[PBEsol+DMFT] Cu3PdNi4 (R-3m, No. 166): largest lasting moment of a d shell in the paramagnet = 0.438 μB, largest instantaneous moment of a d shell = 1.025 μB, mass enhancement of the quasiparticles = 2.472